Calculated properties

When RuFeN₄ (P2/m) ((1,1) superlattice) is calculated with WC, the V/N is 8 Å^3/atom. We ran DFT-LDA on HgZnCd₂S₄ (Pc) ((2,2) superlattice) and found that its hole effective mass (harmonic mean over directions) is 0.249 m_e. We ran MGGAC on Pd₂MnSi (Cmcm) and found that its net spin moment is 1.1 μB/atom. We ran DFT (PBEsol) on NbTaLi₂O₄ (P6̄m2) ((1,1) superlattice) and found that its V/N is 9 Å^3/atom. We ran HSE06 hybrid DFT on Sr₂SiGeO₆ (Pmma) ((2,2) superlattice) and found that its median energy of optical transitions is 12.59 eV. We ran RPA@r2SCAN on BiCs₂SbS₄ (R3m) ((1,1) superlattice) and found that its formation enthalpy is -0.9 eV/atom. We ran DFT-LDA on Sc₂AsSb (R3̄m) and found that its calculated band-gap energy is 0.0 eV. We ran rMS-RPBEl on YSn (Cmcm) (remark: doubtful: it includes the strain energy of another functional's geometry) and found that its formation enthalpy is -0.8 eV/atom. We ran SCAN+rVV10 on NbS₂H (R3m) and found that its V/N is 15 Å^3/atom. We ran r2SCAN-L on SnNi₂La₂SiN₂ (P4mm) ((1,1) superlattice) and found that its calculated band-gap energy is 0.0 eV. We ran LAK on MnPdAl2 (P4/mmm) and found that its average DOS within approximately ±0.4 eV of the Fermi level is 0.370 states/eV per atom, its spin polarization near the Fermi level is -8.21 % and its maximum site-projected spin moment is 3.452 Bohr magnetons. When Yb2PdPtSb2 (Pmn21) (2 + 2 superlattice) is calculated with HSE06 hybrid DFT, the average DOS within approximately ±0.4 eV of the Fermi level is 1.138 states/eV per atom. We ran DFT (PBEsol) on Pd₃Mo (I4/mmm) and found that its V/N is 14 Å^3/atom. We ran DFT (PBEsol) on Pt4CoNi (P4/nmm) and found that its a-axis lattice constant is 2.705 angstrom, its c-axis length is 22.35 angstrom, its ρ_calc is 18.24 g/cc, its average nearest-neighbor distance is 2.596 angstrom and its average distance between Pt and its 12 nearest neighbours is 2.708 angstrom. We ran SevenNet-0 (machine-learned potential) on SnZnSb₂ (I4̄2d) and found that its formation enthalpy is -0.1 eV/atom. We ran PET-OMat-S (machine-learned potential) on InHfSc₂ (P4/mmm) and found that its V/N is 23 Å^3/atom. We ran optPBE-vdW on ZnAlAu (P4/nmm) ((1,1) superlattice) and found that its formation enthalpy is -0.3 eV/atom. When Dy2VAsO8 (I-4m2) (1 + 1 superlattice) is calculated with PBEsol+U, the effective mass of electrons is 1.83 m_e. We ran r2SCAN-L on Co₂WMoTi₂Nb₂ (P4mm) ((1,1) superlattice) and found that its average DOS within approximately ±0.4 eV of the Fermi level is 0.905 states/eV per atom. When A-La₂O₃ is calculated with HSE06 hybrid DFT, the effective mass of electrons is 1.02 m_e. We ran vdW-DF-cx on Nb₂Hf₂C₂SeS (P6̄m2) ((1,1) superlattice) (remark: doubtful: it includes the strain energy of another functional's geometry) and found that its formation enthalpy is -1.2 eV/atom. When CoSi (Pmmn) is calculated with MVS, the average DOS within approximately ±0.4 eV of the Fermi level is 0.509 states/eV per atom, the spin polarization near the Fermi level is -38.11 % and the maximum site-projected spin moment is 0.705 Bohr magnetons. We ran PET-OMAD-S (machine-learned potential) on CuRuMg₂ (P4/mmm) and found that its V/N is 15 Å^3/atom. When alpha-Ta₂C (P3̄m1) is calculated with rVV10, the average DOS within approximately ±0.4 eV of the Fermi level is 0.284 states/eV per atom. When CdZnSb₂P₂ (Pm) ((1,1) superlattice) is calculated with DFT (PBEsol), the bulk modulus is 64 GPa. We ran r2SCAN meta-GGA on Cu₂La₂Ba₂Se₃S₃ (Pm) ((1,1) superlattice) and found that its hole effective mass (harmonic mean over directions) is 1.498 m_e. We ran AM05 on V₄Ta₂TiZrGe₄ (Pmm2) ((1,1) superlattice) and found that its average DOS within approximately ±0.4 eV of the Fermi level is 0.531 states/eV per atom. When MnSe (P6₃/mmc) is calculated with HSEsol (remark: not the ground state), the net spin moment is 2.5 μB/atom. We ran DFT (PBEsol) on SnGaPu (P6/mmm) ((1,1) superlattice) and found that its formation enthalpy is -0.3 eV/atom. When TiRbKCl₅ (Pmm2) ((2,2) superlattice) is calculated with r2SCAN meta-GGA, the formation enthalpy is -2.1 eV/atom. When Sn₂GaY₂ (Immm) is calculated with HSE06 hybrid DFT, the average DOS within approximately ±0.4 eV of the Fermi level is 0.416 states/eV per atom. When Pd₂Lu₂Li₂SiGe (R3m) ((2,2) superlattice) is calculated with DFT-LDA, the calculated band-gap energy is 0.5 eV.